- amorphous In78Ga22 oxide: r2SCAN+rVV10 (remark: a learned potential made the glass) isochoric specific heat capacity from harmonic phonons at 100 K 0.171 J g⁻¹ K⁻¹, isochoric specific heat capacity from harmonic phonons at 150 K 0.248 J g⁻¹ K⁻¹, isochoric specific heat capacity from harmonic phonons at 200 K 0.307 J g⁻¹ K⁻¹, isochoric specific heat capacity from harmonic phonons at 250 K 0.350 J g⁻¹ K⁻¹, isochoric specific heat capacity from harmonic phonons at 300 K 0.380 J g⁻¹ K⁻¹, isochoric specific heat capacity from harmonic phonons at 400 K 0.418 J g⁻¹ K⁻¹
- Se-As-Si glass (31 at.% As and 13 at.% Si, balance Se): r2SCAN+rVV10 (remark: a learned potential made the glass) isochoric specific heat capacity from harmonic phonons at 500 K 0.340 J g⁻¹ K⁻¹, isochoric specific heat capacity from harmonic phonons at 600 K 0.344 J g⁻¹ K⁻¹
- Te-doped HfO2 glass (12 cation % Te): r2SCAN+rVV10 (remark: a learned potential made the glass) isochoric specific heat capacity from harmonic phonons at 100 K 0.121 J g⁻¹ K⁻¹, isochoric specific heat capacity from harmonic phonons at 150 K 0.178 J g⁻¹ K⁻¹, isochoric specific heat capacity from harmonic phonons at 200 K 0.222 J g⁻¹ K⁻¹, isochoric specific heat capacity from harmonic phonons at 250 K 0.255 J g⁻¹ K⁻¹, isochoric specific heat capacity from harmonic phonons at 300 K 0.279 J g⁻¹ K⁻¹, isochoric specific heat capacity from harmonic phonons at 400 K 0.310 J g⁻¹ K⁻¹
- SiON glass (35.6 at.% Si, 50.9 at.% O and 13.5 at.% N): r2SCAN+rVV10 (remark: a learned potential made the glass) isochoric specific heat capacity from harmonic phonons at 100 K 0.235 J g⁻¹ K⁻¹, isochoric specific heat capacity from harmonic phonons at 150 K 0.385 J g⁻¹ K⁻¹, isochoric specific heat capacity from harmonic phonons at 200 K 0.516 J g⁻¹ K⁻¹, isochoric specific heat capacity from harmonic phonons at 250 K 0.628 J g⁻¹ K⁻¹, isochoric specific heat capacity from harmonic phonons at 300 K 0.722 J g⁻¹ K⁻¹, isochoric specific heat capacity from harmonic phonons at 400 K 0.868 J g⁻¹ K⁻¹
- Ge-As-Te-Se glass (30 at.% As, 22 at.% Te and 14 at.% Se, balance Ge): r2SCAN+rVV10 (remark: a learned potential made the glass) isochoric specific heat capacity from harmonic phonons at 100 K 0.205 J g⁻¹ K⁻¹, isochoric specific heat capacity from harmonic phonons at 150 K 0.243 J g⁻¹ K⁻¹, isochoric specific heat capacity from harmonic phonons at 200 K 0.261 J g⁻¹ K⁻¹, isochoric specific heat capacity from harmonic phonons at 250 K 0.270 J g⁻¹ K⁻¹, isochoric specific heat capacity from harmonic phonons at 300 K 0.276 J g⁻¹ K⁻¹, isochoric specific heat capacity from harmonic phonons at 400 K 0.281 J g⁻¹ K⁻¹
- Te-S-Se-As glass (26 at.% S, 26 at.% Se and 15 at.% As, balance Te): r2SCAN+rVV10 (remark: a learned potential made the glass) isochoric specific heat capacity from harmonic phonons at 100 K 0.215 J g⁻¹ K⁻¹, isochoric specific heat capacity from harmonic phonons at 150 K 0.251 J g⁻¹ K⁻¹, isochoric specific heat capacity from harmonic phonons at 200 K 0.270 J g⁻¹ K⁻¹, isochoric specific heat capacity from harmonic phonons at 250 K 0.280 J g⁻¹ K⁻¹, isochoric specific heat capacity from harmonic phonons at 300 K 0.287 J g⁻¹ K⁻¹, isochoric specific heat capacity from harmonic phonons at 400 K 0.294 J g⁻¹ K⁻¹
- silicon aluminum phosphorus oxide glass (Al/(Si+Al+P) = 0.3, P/(Si+Al+P) = 0.14): r2SCAN+rVV10 (remark: a learned potential made the glass) isochoric specific heat capacity from harmonic phonons at 100 K 0.265 J g⁻¹ K⁻¹, isochoric specific heat capacity from harmonic phonons at 150 K 0.418 J g⁻¹ K⁻¹, isochoric specific heat capacity from harmonic phonons at 200 K 0.547 J g⁻¹ K⁻¹, isochoric specific heat capacity from harmonic phonons at 250 K 0.655 J g⁻¹ K⁻¹, isochoric specific heat capacity from harmonic phonons at 300 K 0.745 J g⁻¹ K⁻¹, isochoric specific heat capacity from harmonic phonons at 400 K 0.882 J g⁻¹ K⁻¹
- Se-Sb-In-Ge glass (21 at.% Sb, 20 at.% In and 6 at.% Ge, balance Se): r2SCAN+rVV10 (remark: a learned potential made the glass) isochoric specific heat capacity from harmonic phonons at 100 K 0.201 J g⁻¹ K⁻¹, isochoric specific heat capacity from harmonic phonons at 150 K 0.231 J g⁻¹ K⁻¹, isochoric specific heat capacity from harmonic phonons at 200 K 0.244 J g⁻¹ K⁻¹, isochoric specific heat capacity from harmonic phonons at 250 K 0.250 J g⁻¹ K⁻¹, isochoric specific heat capacity from harmonic phonons at 300 K 0.254 J g⁻¹ K⁻¹, isochoric specific heat capacity from harmonic phonons at 400 K 0.258 J g⁻¹ K⁻¹
- amorphous Sn45In42Zn13 oxide: r2SCAN+rVV10 (remark: a learned potential made the glass) isochoric specific heat capacity from harmonic phonons at 500 K 0.438 J g⁻¹ K⁻¹, isochoric specific heat capacity from harmonic phonons at 600 K 0.451 J g⁻¹ K⁻¹
- amorphous Sn31In30Ga22W17 oxide: r2SCAN+rVV10 (remark: a learned potential made the glass) isochoric specific heat capacity from harmonic phonons at 500 K 0.434 J g⁻¹ K⁻¹, isochoric specific heat capacity from harmonic phonons at 600 K 0.449 J g⁻¹ K⁻¹
- silicon boron oxide glass (Si0.85B0.15O1.925): r2SCAN+rVV10 (remark: a learned potential made the glass) isochoric specific heat capacity from harmonic phonons at 500 K 0.994 J g⁻¹ K⁻¹, isochoric specific heat capacity from harmonic phonons at 600 K 1.06 J g⁻¹ K⁻¹
- SiLaAlON glass (25.8 at.% Si, 7.3 at.% La, 5.4 at.% Al, 43 at.% O and 18.4 at.% N): r2SCAN+rVV10 (remark: a learned potential made the glass) isochoric specific heat capacity from harmonic phonons at 100 K 0.195 J g⁻¹ K⁻¹, isochoric specific heat capacity from harmonic phonons at 150 K 0.308 J g⁻¹ K⁻¹, isochoric specific heat capacity from harmonic phonons at 200 K 0.405 J g⁻¹ K⁻¹, isochoric specific heat capacity from harmonic phonons at 250 K 0.485 J g⁻¹ K⁻¹, isochoric specific heat capacity from harmonic phonons at 300 K 0.552 J g⁻¹ K⁻¹, isochoric specific heat capacity from harmonic phonons at 400 K 0.649 J g⁻¹ K⁻¹
- hafnium lutetium oxide glass (Lu/(Hf+Lu) = 0.47): r2SCAN+rVV10 (remark: a learned potential made the glass) isochoric specific heat capacity from harmonic phonons at 100 K 0.118 J g⁻¹ K⁻¹, isochoric specific heat capacity from harmonic phonons at 150 K 0.171 J g⁻¹ K⁻¹, isochoric specific heat capacity from harmonic phonons at 200 K 0.211 J g⁻¹ K⁻¹, isochoric specific heat capacity from harmonic phonons at 250 K 0.241 J g⁻¹ K⁻¹, isochoric specific heat capacity from harmonic phonons at 300 K 0.262 J g⁻¹ K⁻¹, isochoric specific heat capacity from harmonic phonons at 400 K 0.289 J g⁻¹ K⁻¹
- Fe-B-Ta glass (13 at.% B and 9 at.% Ta, balance Fe): r2SCAN (remark: a learned potential made the glass) isochoric specific heat capacity from harmonic phonons at 100 K 0.201 J g⁻¹ K⁻¹, isochoric specific heat capacity from harmonic phonons at 150 K 0.275 J g⁻¹ K⁻¹, isochoric specific heat capacity from harmonic phonons at 200 K 0.317 J g⁻¹ K⁻¹, isochoric specific heat capacity from harmonic phonons at 250 K 0.343 J g⁻¹ K⁻¹, isochoric specific heat capacity from harmonic phonons at 300 K 0.359 J g⁻¹ K⁻¹, isochoric specific heat capacity from harmonic phonons at 400 K 0.378 J g⁻¹ K⁻¹
- amorphous Co79Zr13Si8: r2SCAN (remark: a learned potential made the glass) isochoric specific heat capacity from harmonic phonons at 100 K 0.231 J g⁻¹ K⁻¹, isochoric specific heat capacity from harmonic phonons at 150 K 0.307 J g⁻¹ K⁻¹, isochoric specific heat capacity from harmonic phonons at 200 K 0.345 J g⁻¹ K⁻¹, isochoric specific heat capacity from harmonic phonons at 250 K 0.367 J g⁻¹ K⁻¹, isochoric specific heat capacity from harmonic phonons at 300 K 0.379 J g⁻¹ K⁻¹, isochoric specific heat capacity from harmonic phonons at 400 K 0.392 J g⁻¹ K⁻¹
- Co4P glass: r2SCAN (remark: a learned potential made the glass) isochoric specific heat capacity from harmonic phonons at 500 K 0.449 J g⁻¹ K⁻¹, isochoric specific heat capacity from harmonic phonons at 600 K 0.455 J g⁻¹ K⁻¹
- aluminum hafnium zirconium titanium oxide glass (Hf/(Al+Hf+Zr+Ti) = 0.24, Zr/(Al+Hf+Zr+Ti) = 0.16, Ti/(Al+Hf+Zr+Ti) = 0.08): r2SCAN+rVV10 (remark: a learned potential made the glass) isochoric specific heat capacity from harmonic phonons at 100 K 0.161 J g⁻¹ K⁻¹, isochoric specific heat capacity from harmonic phonons at 150 K 0.261 J g⁻¹ K⁻¹, isochoric specific heat capacity from harmonic phonons at 200 K 0.345 J g⁻¹ K⁻¹, isochoric specific heat capacity from harmonic phonons at 250 K 0.411 J g⁻¹ K⁻¹, isochoric specific heat capacity from harmonic phonons at 300 K 0.462 J g⁻¹ K⁻¹, isochoric specific heat capacity from harmonic phonons at 400 K 0.530 J g⁻¹ K⁻¹
- amorphous Sn67Zn26W7 oxide: r2SCAN+rVV10 (remark: a learned potential made the glass) isochoric specific heat capacity from harmonic phonons at 100 K 0.167 J g⁻¹ K⁻¹, isochoric specific heat capacity from harmonic phonons at 150 K 0.246 J g⁻¹ K⁻¹, isochoric specific heat capacity from harmonic phonons at 200 K 0.306 J g⁻¹ K⁻¹, isochoric specific heat capacity from harmonic phonons at 250 K 0.351 J g⁻¹ K⁻¹, isochoric specific heat capacity from harmonic phonons at 300 K 0.384 J g⁻¹ K⁻¹, isochoric specific heat capacity from harmonic phonons at 400 K 0.427 J g⁻¹ K⁻¹
- amorphous Ga42Ge30W20In8 oxide: r2SCAN+rVV10 (remark: a learned potential made the glass) isochoric specific heat capacity from harmonic phonons at 100 K 0.187 J g⁻¹ K⁻¹, isochoric specific heat capacity from harmonic phonons at 150 K 0.268 J g⁻¹ K⁻¹, isochoric specific heat capacity from harmonic phonons at 200 K 0.330 J g⁻¹ K⁻¹, isochoric specific heat capacity from harmonic phonons at 250 K 0.379 J g⁻¹ K⁻¹, isochoric specific heat capacity from harmonic phonons at 300 K 0.416 J g⁻¹ K⁻¹, isochoric specific heat capacity from harmonic phonons at 400 K 0.467 J g⁻¹ K⁻¹
- Co-Hf-P-Fe glass (18 at.% Hf, 14 at.% P and 12 at.% Fe, balance Co): r2SCAN (remark: a learned potential made the glass) isochoric specific heat capacity from harmonic phonons at 500 K 0.317 J g⁻¹ K⁻¹, isochoric specific heat capacity from harmonic phonons at 600 K 0.320 J g⁻¹ K⁻¹
- silicon calcium barium oxide glass (Ca/(Si+Ca+Ba) = 0.24, Ba/(Si+Ca+Ba) = 0.19): r2SCAN+rVV10 (remark: a learned potential made the glass) isochoric specific heat capacity from harmonic phonons at 500 K 0.697 J g⁻¹ K⁻¹, isochoric specific heat capacity from harmonic phonons at 600 K 0.731 J g⁻¹ K⁻¹
- Se-Ge-In glass (25 at.% Ge and 13 at.% In, balance Se): r2SCAN+rVV10 (remark: a learned potential made the glass) isochoric specific heat capacity from harmonic phonons at 500 K 0.298 J g⁻¹ K⁻¹, isochoric specific heat capacity from harmonic phonons at 600 K 0.300 J g⁻¹ K⁻¹
- IGZO glass (In:Ga:Zn = 56:24:20): r2SCAN+rVV10 (remark: a learned potential made the glass) isochoric specific heat capacity from harmonic phonons at 500 K 0.466 J g⁻¹ K⁻¹, isochoric specific heat capacity from harmonic phonons at 600 K 0.479 J g⁻¹ K⁻¹
- Si:H glass (46 at.% H, ρ = 1.704 g/cm³): r2SCAN+rVV10 (remark: a learned potential made the glass) isochoric specific heat capacity from harmonic phonons at 100 K 0.360 J g⁻¹ K⁻¹, isochoric specific heat capacity from harmonic phonons at 150 K 0.550 J g⁻¹ K⁻¹, isochoric specific heat capacity from harmonic phonons at 200 K 0.717 J g⁻¹ K⁻¹, isochoric specific heat capacity from harmonic phonons at 250 K 0.851 J g⁻¹ K⁻¹, isochoric specific heat capacity from harmonic phonons at 300 K 0.954 J g⁻¹ K⁻¹, isochoric specific heat capacity from harmonic phonons at 400 K 1.10 J g⁻¹ K⁻¹
- tin gallium aluminum zinc oxide glass (Ga/(Sn+Ga+Al+Zn) = 0.37, Al/(Sn+Ga+Al+Zn) = 0.13, Zn/(Sn+Ga+Al+Zn) = 0.07): r2SCAN+rVV10 (remark: a learned potential made the glass) isochoric specific heat capacity from harmonic phonons at 100 K 0.177 J g⁻¹ K⁻¹, isochoric specific heat capacity from harmonic phonons at 150 K 0.269 J g⁻¹ K⁻¹, isochoric specific heat capacity from harmonic phonons at 200 K 0.342 J g⁻¹ K⁻¹, isochoric specific heat capacity from harmonic phonons at 250 K 0.399 J g⁻¹ K⁻¹, isochoric specific heat capacity from harmonic phonons at 300 K 0.441 J g⁻¹ K⁻¹, isochoric specific heat capacity from harmonic phonons at 400 K 0.496 J g⁻¹ K⁻¹
- SiBON glass (33.8 at.% Si, 6.4 at.% B, 24.5 at.% O and 35.2 at.% N): r2SCAN+rVV10 (remark: a learned potential made the glass) isochoric specific heat capacity from harmonic phonons at 100 K 0.189 J g⁻¹ K⁻¹, isochoric specific heat capacity from harmonic phonons at 150 K 0.344 J g⁻¹ K⁻¹, isochoric specific heat capacity from harmonic phonons at 200 K 0.485 J g⁻¹ K⁻¹, isochoric specific heat capacity from harmonic phonons at 250 K 0.610 J g⁻¹ K⁻¹, isochoric specific heat capacity from harmonic phonons at 300 K 0.717 J g⁻¹ K⁻¹, isochoric specific heat capacity from harmonic phonons at 400 K 0.881 J g⁻¹ K⁻¹
- ZrLaON glass (23.4 at.% Zr, 15.6 at.% La, 42.7 at.% O and 18.3 at.% N): r2SCAN+rVV10 (remark: a learned potential made the glass) isochoric specific heat capacity from harmonic phonons at 500 K 0.434 J g⁻¹ K⁻¹, isochoric specific heat capacity from harmonic phonons at 600 K 0.446 J g⁻¹ K⁻¹
- silicon bismuth hafnium oxide glass (Bi/(Si+Bi+Hf) = 0.39, Hf/(Si+Bi+Hf) = 0.11): r2SCAN+rVV10 (remark: a learned potential made the glass) isochoric specific heat capacity from harmonic phonons at 500 K 0.412 J g⁻¹ K⁻¹, isochoric specific heat capacity from harmonic phonons at 600 K 0.431 J g⁻¹ K⁻¹
- silicon aluminum germanium oxide glass (Al/(Si+Al+Ge) = 0.17, Ge/(Si+Al+Ge) = 0.1): r2SCAN+rVV10 (remark: a learned potential made the glass; the cells have voids) isochoric specific heat capacity from harmonic phonons at 100 K 0.257 J g⁻¹ K⁻¹, isochoric specific heat capacity from harmonic phonons at 150 K 0.401 J g⁻¹ K⁻¹, isochoric specific heat capacity from harmonic phonons at 200 K 0.521 J g⁻¹ K⁻¹, isochoric specific heat capacity from harmonic phonons at 250 K 0.621 J g⁻¹ K⁻¹, isochoric specific heat capacity from harmonic phonons at 300 K 0.705 J g⁻¹ K⁻¹, isochoric specific heat capacity from harmonic phonons at 400 K 0.832 J g⁻¹ K⁻¹
- silicon boron oxide glass (B/(Si+B) = 0.38): r2SCAN+rVV10 (remark: a learned potential made the glass) isochoric specific heat capacity from harmonic phonons at 100 K 0.289 J g⁻¹ K⁻¹, isochoric specific heat capacity from harmonic phonons at 150 K 0.438 J g⁻¹ K⁻¹, isochoric specific heat capacity from harmonic phonons at 200 K 0.567 J g⁻¹ K⁻¹, isochoric specific heat capacity from harmonic phonons at 250 K 0.679 J g⁻¹ K⁻¹, isochoric specific heat capacity from harmonic phonons at 300 K 0.777 J g⁻¹ K⁻¹, isochoric specific heat capacity from harmonic phonons at 400 K 0.931 J g⁻¹ K⁻¹
- Co-B glass (24 at.% B, balance Co): r2SCAN (remark: a learned potential made the glass) isochoric specific heat capacity from harmonic phonons at 100 K 0.225 J g⁻¹ K⁻¹, isochoric specific heat capacity from harmonic phonons at 150 K 0.322 J g⁻¹ K⁻¹, isochoric specific heat capacity from harmonic phonons at 200 K 0.383 J g⁻¹ K⁻¹, isochoric specific heat capacity from harmonic phonons at 250 K 0.421 J g⁻¹ K⁻¹, isochoric specific heat capacity from harmonic phonons at 300 K 0.447 J g⁻¹ K⁻¹, isochoric specific heat capacity from harmonic phonons at 400 K 0.477 J g⁻¹ K⁻¹
- IZO glass (In:Zn = 69:31): r2SCAN+rVV10 (remark: a learned potential made the glass) isochoric specific heat capacity from harmonic phonons at 100 K 0.180 J g⁻¹ K⁻¹, isochoric specific heat capacity from harmonic phonons at 150 K 0.259 J g⁻¹ K⁻¹, isochoric specific heat capacity from harmonic phonons at 200 K 0.318 J g⁻¹ K⁻¹, isochoric specific heat capacity from harmonic phonons at 250 K 0.360 J g⁻¹ K⁻¹, isochoric specific heat capacity from harmonic phonons at 300 K 0.389 J g⁻¹ K⁻¹, isochoric specific heat capacity from harmonic phonons at 400 K 0.424 J g⁻¹ K⁻¹